Simulation summary

| Compound | Space group | Theory | Calculated energy band gap [eV] |
|---|---|---|---|
| Mg₂PtSn | P4/mmm | hybrid DFT (HSE06) | 0.00 |